| Formula | Space group | System | Functional | WF [eV] |
|---|---|---|---|---|
| monoclinic GaPd$_{6}$Ca$_{2}$ | C2/m, #12 | (001)-oriented surface, 11.7 Å thin film | DFT-PBEsol | 4.97 |
| orthorhombic Nb$_{2}$CN | Imm2, #44 | (100)-oriented surface, 6.0 Å thin film | DFT-r2SCAN | 4.03 |
| La5P4Sb | C2/m | (100) surface, 18.6 Å film | OFR2 | 2.75 |
| orthorhombic NiYGe$_{2}$ | Cmcm, #63 | (100)-oriented surface, 10.1 Å thin film | SOGGA | 4.05 |